formula & space group & theory & result \\
\hline
FePd5 & Cm & DFT (PBEsol) & average distance between Pd and its 12 nearest neighbours 2.727 Å \\
Pt$_{12}$PdAu$_2$ & C2/m, #12 & DFT (PBE) & average distance between Pd and its 12 nearest neighbours 2.834 Å; average distance between Au and its 12 nearest neighbours 2.838 Å \\
Pt4NiPdSi3 & Pm & DFT (PBE) & average distance between Pd and its 12 nearest neighbours 2.760 Å; average distance between Ni and its 12 nearest neighbours 2.652 Å \\
Pt$_2$Pd$_3$ & C2/m, #12 & DFT (PBEsol) & average distance between Pd and its 12 nearest neighbours 2.749 Å \\
Co10Ag3Pd & Pm & DFT (PBE) & average distance between Pd and its 12 nearest neighbours 2.676 Å; average distance between Ag and its 12 nearest neighbours 2.708 Å \\
Fe4Co6MnPdNi4 & Fmmm & DFT (PBEsol) & average distance between Pd and its 12 nearest neighbours 2.540 Å \\